First-principles data

Within PBEsol, a (100)-oriented surface of Sc₂MoGa₅ intermetallic (I4mm, no. 107) (12.3 Å slab) is found to have a density of electronic states g(E) within roughly 0.2 eV on either side of the Fermi level of 0.587 states/eV per atom.
ScTiSnN (P63mc) was studied in r2SCAN+SOC, where its density of electronic states g(E) within roughly 0.2 eV on either side of the Fermi level equals 0.468 states/eV per atom.
MgMnAu2 (P4/mmm) was studied in mBEEF, where its density of electronic states g(E) within roughly 0.2 eV on either side of the Fermi level equals 0.336 states/eV per atom, its avg. Fermi velocity vF equals 9.415 10⁵ m/s, its spin polarization near the Fermi level equals -24.90 % and its largest atomic spin magnetic moment equals 4.184 μB.
the gold zinc germanide AuZnGe (F-43m, no. 216) was studied in r2SCAN, where its density of electronic states g(E) within roughly 0.2 eV on either side of the Fermi level equals 0.276 states/eV per atom and its avg. Fermi velocity vF equals 11.03 10⁵ m/s.
A (101)-oriented surface of tungsten ruthenium silicide WRu₃Si₂ (P4/mmm, no. 123) (11.0 Å slab) was studied in HSE06, where its density of electronic states g(E) within roughly 0.2 eV on either side of the Fermi level equals 0.362 states/eV per atom.
BaSrAu4 (P6/mmm) was studied in HSE06, where its density of electronic states g(E) within roughly 0.2 eV on either side of the Fermi level equals 0.287 states/eV per atom.
A (010)-oriented surface of Sr₂Cu intermetallic (C2/m, no. 12) (6.4 Å slab) was studied in r2SCAN (remark: doubtful), where its density of electronic states g(E) within roughly 0.2 eV on either side of the Fermi level equals 0.739 states/eV per atom.
Within PBEsol, a (100)-oriented surface of barium nickel tin germanide BaNiSnGe₂ (I4mm, no. 107) (9.1 Å slab) (remark: doubtful) is found to have a density of electronic states g(E) within roughly 0.2 eV on either side of the Fermi level of 0.440 states/eV per atom.